Computed values

r2SCAN run on Sc₂ZrRu₃ (P3̄m1, no. 164) finished: shear modulus = 74.0 GPa, Young's modulus = 194 GPa, Poisson ratio = 0.31, density = 8.09 g/cm³, hydrostatic bulk modulus = 168 GPa, universal anisotropy index = 0.46
r2SCAN run on Y₂Pt₆B (R3̄m, no. 166) finished: bulk modulus = 190 GPa